platinum(100) (Fm-3m) on Rb2Se3(010) (Cmc21) by r2SCAN+rVV10 (remark: this method failed a lab check: work of separation) → work of separation per unit area 1.72 J m⁻²
P63/mmc K3Bi(10-10) on Pna21 ZnCl2(100) by r2SCAN+rVV10 → work of separation per unit area 0.835 J m⁻², shortest film–substrate distance 2.51 angstrom, interface dipole Δ -2.00 eV
copper(111)/calcium tungstate (112) by r2SCAN+rVV10 (remark: this method failed a lab check: a work of adhesion's change between two substrates) → interface separation energy 0.730 J m⁻², metal–substrate work of adhesion W_a (not exceeding 2σ_metal) 0.729 J m⁻², contact angle θ 127 °
chromium monoboride (010) (Cmcm) on tungsten(100) (Im-3m) by r2SCAN+rVV10 → work of separation per unit area 6.23 J m⁻², shortest film–substrate distance 2.14 angstrom, work function difference (CrB minus W) 0.553 eV
Ba2ZnAs2(010) (Ibam) on manganese(II) fluoride (110) (P42/mnm) by r2SCAN+rVV10 → work of separation per unit area 0.826 J m⁻², shortest film–substrate distance 2.79 angstrom, interface dipole Δ -1.33 eV
copper gallium diselenide (110) (I-42d) on RbSmO2(10-14) (R-3m) by r2SCAN+rVV10 → work of separation per unit area 0.669 J m⁻², shortest film–substrate distance 1.82 angstrom, interface dipole Δ 2.05 eV
dimolybdenum boride (101) (I4/mcm) on tungsten(100) (Im-3m), coincidence cell 3 by r2SCAN+rVV10 → work of separation per unit area 6.60 J m⁻², shortest film–substrate distance 2.27 angstrom, work function difference (Mo2B minus W) -0.423 eV
titanium nitride (100) (Fm-3m) on RbHgF3(100) (Pm-3m) by r2SCAN+rVV10 (remark: this method failed a lab check: work of separation) → work of separation per unit area 3.24 J m⁻²
BST50(110) (I4mm) [perovskite (100)] on gallium arsenide (100) (F-43m), coincidence cell 2 by r2SCAN+rVV10 → work of separation per unit area 1.33 J m⁻², shortest film–substrate distance 1.87 angstrom, interface dipole Δ -0.257 eV
SrHg(111) (Pm-3m) on gold(111) (Fm-3m) by r2SCAN+rVV10 → work of separation per unit area 1.87 J m⁻², shortest film–substrate distance 2.83 angstrom, work function difference (SrHg minus Au) -2.15 eV
thorium monoselenide (100) (Fm-3m) on platinum silicide (100) (Pnma) by r2SCAN+rVV10 → work of separation per unit area 2.27 J m⁻², shortest film–substrate distance 2.73 angstrom, work function difference (ThSe minus PtSi) -2.49 eV
silicon carbide (110) (F-43m) on silver aluminum telluride (110) (I-42d) by r2SCAN+rVV10 → work of separation per unit area 1.30 J m⁻², shortest film–substrate distance 1.99 angstrom, interface dipole Δ 0.365 eV